Calculated properties

β-Cu₂P₂O₇ | DFT (PBE) | total magnetic moment per atom 0.17 μ_B/atom
KMnS2 in C2/c, (001) surface, 7.3 Å film | DFT (PBE) | total magnetic moment per atom 0.67 μ_B/atom